Calculated properties

zero-bias MIM junction of FE Hf0.5Zr0.5O2(001) (Pca2_1) with Mo(110) on both sides, 8 cation planes thick, ordered alloy, bcc Mo strained to fit the film, abrupt single-domain model, polarization counted from cubic fluorite, polarized from bottom to top, with one O vacancy between cation planes 6 and 7 from the bottom, on a site that is threefold in the bulk, one per 79 Å², neutral cell
functional: r2SCAN+rVV10
remark: not checked against measurements
vacancy formation energy E_f (O2 reference at 0 K, no correction): 6.92 eV
Bader electron transfer from the defect to the bottom electrode atoms: 0.00
defect-to-top-electrode electron transfer (Bader, electrode atoms only): 0.03